DFT results

Compound  System  Method  Remark  Result
native cobalt oxide, modelled as wurtzite CoO(0001) with 5.7 bridging OH/nm²  reaction O-H* + Ru(PhEt)(Et-chd) → O-Ru(PhEt)(Et-chd·H)* (Ru(PhEt)(Et-chd) = (1-ethyl-1,4-cyclohexadiene)(ethylbenzene)ruthenium), 1.40 nm² supercell  HSE06-D3(BJ)//r²SCAN+rVV10  r2SCAN+rVV10 missed its lab check on barriers; a lower path may exist; crowded by its periodic images  ETS − EIS, with the adsorbed state as initial state (IS) 1.85 eV; transition-state energy relative to the separated reactants 0.82 eV
hydroxylated (-111) surface of monoclinic ZrO2, with 4.5 bridging OH groups per nm²  reaction Zr(NMe2)4 → Zr(NMe2)3* + NMe2* (Zr(NMe2)4 = tetrakis(dimethylamido)zirconium) at a full inhibitor layer of acetylacetone (enol) (bound by Hacac + OH* → C5H7O2* + H2O; 3.0 per nm²), lateral cell area 1.33 nm², under 10 Pa of gas  transition-state theory on r²SCAN+rVV10  not checked against measurements; from a constrained structure, not a true saddle; with estimated vibrations  log10 A (s⁻¹), reaction from the adsorbed state, 250 °C 6.8; decadic logarithm of the rate coefficient in s⁻¹ for reaction out of the adsorbed state at 250 °C -28.3
hydrogen-terminated silicon (110) surface with one H atom on each topmost Si  reaction Si-H* + Hf(MeCp)2Me(OMe) → Si-Hf(MeCp)2(OMe)* + CH4 (Hf(MeCp)2Me(OMe) = methoxo(methyl)bis(methylcyclopentadienyl)hafnium), 1.25 nm² supercell  rev-vdW-DF2//r²SCAN+rVV10  not checked against measurements  reaction energy to the adsorbed products, relative to the separated reactants -0.61 eV; overall energy change of reaction from isolated reactants to isolated products -0.44 eV; reaction energy from the separated reactants to the separated products, with the surface annealed -0.66 eV; energy cost of desorbing the volatile by-product 0.17 eV
amorphous SiO2 with 4.1 OH per 100 Å² of surface  H2O adsorbed on a full inhibitor layer of butanoic acid (bound by nPrCOOH + OH* → C4H7O2* + H2O; 3.4 per nm²), 1.45 nm² supercell  optB88-vdW//r²SCAN+rVV10  r2SCAN+rVV10 missed its lab check on layers' densities and losses; one patch of a glass that a learned potential made; the slab has a lower form  molecular E_ads, negative for exothermic adsorption -0.50 eV
amorphous TiO2 with 4.1 OH per 100 Å² of surface  bis(acetylacetonato)dicarbonylruthenium adsorbed, 1.46 nm² supercell  transition-state theory on HSE06-D3(BJ)//r²SCAN+rVV10  not checked against measurements; a lower, reacted state exists; one patch of a glass that a learned potential made  Arrhenius activation energy Ea,des for desorption of the intact molecule, T = 250 °C 1.35 eV; log10 of the rate coefficient for molecular desorption in s⁻¹ at 150 °C 4.2; log10 of the rate coefficient for molecular desorption in s⁻¹ at 250 °C 7.3; log10 of the rate coefficient for molecular desorption in s⁻¹ at 350 °C 9.4; log10 of the rate coefficient for molecular desorption in s⁻¹ at 450 °C 10.8
amorphous Al2O3 with 7.2 OH per 100 Å² of surface  reaction [C6H6N]* + WOCl4 → Cl* + [C6H6N]WOCl3 at a full inhibitor layer of aniline (bound by aniline + OH* → C6H6N* + H2O; 4.5 per nm²), less one molecule per cell,, 1.11 nm² supercell  HSE06-D3(BJ)//r²SCAN+rVV10  not checked against measurements; from a constrained structure, not a true saddle; one patch of a glass that a learned potential made; the slab has a lower form  transition-state energy relative to the separated reactants 0.14 eV
bare TiN(100) surface  H2 adsorbed on a full inhibitor layer of N,N-dimethylaniline (bound by PhNMe2 → C8H10N* + ½ H2; 2.2 per nm²), 1.78 nm² supercell  rev-vdW-DF2//r²SCAN+rVV10  r2SCAN+rVV10 missed its lab check on layers' densities and losses  molecular E_ads, negative for exothermic adsorption -0.08 eV
Si0.5Ge0.5(100)-(2×1), with one H on each dimer atom  reaction Ge-H* + SiH3Cl → Ge-Cl* + SiH4, 1.22 nm² cell, gas at 10 Pa  transition-state theory on HSE06-D3(BJ)//r²SCAN+rVV10  r2SCAN+rVV10 missed its lab check on sticking probabilities; one random arrangement of the alloy  Arrhenius activation energy Ea with the adsorbed state as initial state, T = 250 °C 1.59 eV; decadic logarithm of the rate coefficient in s⁻¹ for reaction out of the adsorbed state at 250 °C -3.0; base-10 logarithm of the reverse rate coefficient in s⁻¹ at 250 °C -1.9; decadic logarithm of the reaction probability per incident molecule at 250 °C -15.3
bare Ru(0001)  reaction Ru(chd)(CO)3 → Ru(chd)(CO)3* (between the inhibitors; Ru(chd)(CO)3 = tricarbonyl(1,3-cyclohexadiene)ruthenium) at a full inhibitor layer of (dimethylamino)trimethylsilane (bound by SiMe3(NMe2) → SiC5H14N* + ½ H2; 1.9 per nm²), 1.57 nm² cell, gas at 10 Pa  transition-state theory on r²SCAN+rVV10  not checked against measurements; from a constrained structure, not a true saddle; may include the layer's own decomposition; the inhibitors move aside, over an unknown barrier; the top may be a constrained point on the way into the layer; with estimated vibrations  log10(r_net / s⁻¹) per site at 150 °C, competing reactions neglected 4.2
bare Cu(111)  reaction Co(CO)3(NO) → Co(CO)3* + NO* at a full inhibitor layer of aniline (bound by aniline → C6H6N* + ½ H2; 5.4 per nm²), less one molecule per cell,, 1.48 nm² cell, gas at 10 Pa  transition-state theory on rev-vdW-DF2//r²SCAN+rVV10  not checked against measurements; from a constrained structure, not a true saddle; the product can fall back, so it assumes a further step that takes 1 s; the top may be a constrained point on the way into the layer; with estimated vibrations  log10(r_net / s⁻¹) per site at 150 °C, competing reactions neglected -31.3; log10(r_net / s⁻¹) per site at 250 °C, competing reactions neglected -27.8; log10(r_net / s⁻¹) per site at 350 °C, competing reactions neglected -25.4
clean Pt(111)  reaction Hf(NMe2)4 → Hf(NMe2)3* + NMe2* (Hf(NMe2)4 = tetrakis(dimethylamido)hafnium) at a full inhibitor layer of pyridine (bound by pyridine → C5H4N* + ½ H2; 4.2 per nm²), less one molecule per cell,, lateral cell area 1.67 nm², under 10 Pa of gas  transition-state theory on r²SCAN+rVV10  not checked against measurements; from a constrained structure, not a true saddle; with estimated vibrations  log10 A (s⁻¹), reaction from the adsorbed state, 250 °C 7.9; decadic logarithm of the rate coefficient in s⁻¹ for reaction out of the adsorbed state at 250 °C -15.4
bare W(110)  reaction [C4H9S]* + Si(OH)(OtBu)3 → OH* + [C4H9S]Si(OtBu)3 (Si(OH)(OtBu)3 = tris(tert-butoxy)(hydroxy)silane) at a full inhibitor layer of butanethiol (bound by BuSH → C4H9S* + ½ H2; 6.1 per nm²), 1.48 nm² cell  r²SCAN+rVV10  not checked against measurements; a surface atom is drawn up, over an unknown barrier; an inhibitor lifts off the surface, over an unknown barrier; from a constrained structure, not a true saddle  transition-state energy relative to the separated reactants 11.56 eV; ETS − EIS, with the adsorbed state as initial state (IS) 12.20 eV
amorphous WO3 surface bearing 4.1 OH groups per square nanometer, a model of the native oxide on W metal  reaction C4H10O3P* + H2 → BuPO3H2 + H* at a full inhibitor layer of butylphosphonic acid (bound by BuPO3H2 + OH* → PC4H10O3* + H2O; 1.4 per nm²), 1.46 nm² supercell  ωB97M-V//r²SCAN+rVV10  r2SCAN+rVV10 missed its lab check on layers' densities and losses; a lower path may exist; one patch of a glass that a learned potential made  ETS − EIS, with the adsorbed state as initial state (IS) 2.47 eV; transition-state energy relative to the separated reactants 2.35 eV
amorphous HfO2 with 6.7 OH per 100 Å² of surface  reaction Hf(NMe2)4 → HfC8H24N4(H)* (in which the surface's O-H bond parts, with what it took from the surface in brackets; Hf(NMe2)4 = tetrakis(dimethylamido)hafnium) at a full inhibitor layer of HCOOH (bound by HCOOH + OH* → CHO2* + H2O; 6.7 per nm²), less one molecule per cell,, 1.19 nm² supercell  r²SCAN+rVV10  an unconfirmed saddle; one patch of a glass that a learned potential made  d(N–H) of the reacting pair at the TS 1.58 angstrom; d(O–H) of the reacting pair at the TS 1.07 angstrom
amorphous MoO3 slab with a surface OH density of 4.1 per nm², modeling the native oxide on molybdenum  reaction Ru(EtCp)2 → C14H17Ru* + H* (by C-H scission, and then H2O leaves to the gas; Ru(EtCp)2 = bis(ethylcyclopentadienyl)ruthenium) at a full inhibitor layer of 3-hexyne (bound by hexyne + H* → C6H11*; 2.7 per nm²), less one molecule per cell,, 1.46 nm² supercell  rev-vdW-DF2//r²SCAN+rVV10  not checked against measurements; one patch of a glass that a learned potential made  reaction energy to the adsorbed products, relative to the separated reactants -0.17 eV; overall energy change of reaction from isolated reactants to isolated products 0.59 eV
bare Ru(0001) versus amorphous Al2O3 with 7.2 F per nm²  initial uptake of bis(cyclopentadienyl)ruthenium with no inhibitor, precursor at 10 Pa  transition-state theory on rev-vdW-DF2//r²SCAN+rVV10 (no better than guessing on published processes)  this method missed its lab check on sticking probabilities; first steps on ideal surfaces, not a film's selectivity; one patch of a glass that a learned potential made; the limits are for a further step that takes 1 s or no time; the slab has a lower form; this approach missed its lab check on selectivity; uptake on Ru(0001) may be too high; uptake on fluorinated Al2O3 may be too low  lower limit of the decimal logarithm of the uptake rate on Ru(0001) relative to that on fluorine-treated Al2O3 at 150 °C 33.9; lower limit of the decimal logarithm of the uptake rate on Ru(0001) relative to that on fluorine-treated Al2O3 at 250 °C 28.3; lower limit of the decimal logarithm of the uptake rate on Ru(0001) relative to that on fluorine-treated Al2O3 at 350 °C 24.4; upper bound of lg(r(Ru(0001))/r(F-terminated Al2O3)) at T = 150 °C 42.2; upper bound of lg(r(Ru(0001))/r(F-terminated Al2O3)) at T = 250 °C 37.3; upper bound of lg(r(Ru(0001))/r(F-terminated Al2O3)) at T = 350 °C 34.0
clean Ir(111)  MoCl5 adsorbed on a full inhibitor layer of aniline (bound by aniline → aniline*; 1.3 per nm²), less one molecule per cell,, lateral cell area 1.59 nm², under 10 Pa of gas  transition-state theory on rev-vdW-DF2//r²SCAN+rVV10  not checked against measurements; with estimated vibrations  log10(equilibrium coverage) of the molecularly adsorbed species at 400 °C, as a fraction of sites and with reactions neglected 0.0
clean Mo(110)  reaction MoF6 → MoF4* + F* + F* at a full inhibitor layer of acetic acid (bound by AcOH → C2H3O* + O* + ½ H2; 3.9 per nm²), less one molecule per cell,, lateral cell area 1.54 nm², under 10 Pa of gas  transition-state theory on rev-vdW-DF2//r²SCAN+rVV10  not checked against measurements; from a constrained structure, not a true saddle; other bonds change too; with estimated vibrations  log10(r_net / s⁻¹) per site at 250 °C, competing reactions neglected 2.6; log10(r_net / s⁻¹) per site at 400 °C, competing reactions neglected -0.7; log10(r_net / s⁻¹) per site at 550 °C, competing reactions neglected -2.8
amorphous Si3N4 with 4.3 NH2 and 4.3 NH per nm², carrying the product of Ru(PhEt)(Et-chd) → Ru(PhEt)* + Et-chd  reaction Ru(PhEt)* + H2 → RuH(PhEt·H)*, 1.16 nm² supercell  optB88-vdW//r²SCAN+rVV10  not checked against measurements; a lower path may exist; a spin crossing wasn't calculated; includes a rearrangement of the surface; its edge-sharing tetrahedra may be unusually reactive; its electronic state is in doubt; one patch of a glass that a learned potential made; the precursor's own reaction is doubtful; the reference surface relaxed to a lower form; the slab has a lower form; the surface rearranged as it relaxed  ETS − EIS, with the adsorbed state as initial state (IS) 0.39 eV
bare (001) face of TiSi2 in the C54 structure (Strukturbericht notation)  reaction Hf(NMe2)4 → C8H23HfN4* + H* (by C-H scission; Hf(NMe2)4 = tetrakis(dimethylamido)hafnium) at a full inhibitor layer of 3-hexyne (bound by hexyne → C6H9* + H*; 2.6 per nm²), less one molecule per cell,, lateral cell area 1.57 nm², under 10 Pa of gas  transition-state theory on optB88-vdW//r²SCAN+rVV10  not checked against measurements; assumes that the H is carried off; from a constrained structure, not a true saddle; the slab has a lower form; with estimated vibrations  log10(r_net / s⁻¹) per site at 250 °C, competing reactions neglected 0.3; log10(r_net / s⁻¹) per site at 350 °C, competing reactions neglected -0.9
hexagonal-phase La2O3(0001) hydroxylated to 10.0 OH groups/nm²  reaction [C6H6N]* + Ru(EtCp)2 → EtCp* + [C6H6N]Ru(EtCp) (Ru(EtCp)2 = bis(ethylcyclopentadienyl)ruthenium) at a full inhibitor layer of aniline (bound by aniline + OH* → C6H6N* + H2O; 3.3 per nm²), less one molecule per cell,, lateral cell area 1.20 nm², under 10 Pa of gas  transition-state theory on ωB97M-V//r²SCAN+rVV10  not checked against measurements; from a constrained structure, not a true saddle; the constraint may raise the top; the slab has a lower form; the surface has many forms, and lower ones may exist; the true top may be higher; with estimated vibrations  log10(r_net / s⁻¹) per site at 150 °C, competing reactions neglected -41.2; log10(r_net / s⁻¹) per site at 250 °C, competing reactions neglected -33.6; log10(r_net / s⁻¹) per site at 350 °C, competing reactions neglected -28.5
clean Co(0001)  bis(ethylbenzene)molybdenum adsorbed, 1.47 nm² supercell  r²SCAN+rVV10  the adsorbed molecule has a nearly broken bond  minimum interatomic distance between Mo of the adsorbed molecule and Co of the substrate surface 2.52 angstrom; minimum interatomic distance between C of the adsorbed molecule and Co of the substrate surface 2.09 angstrom; percentage elongation of the most stretched Mo-C bond of the adsorbate 101 %; total Bader charge of the adsorbed molecule -0.07 e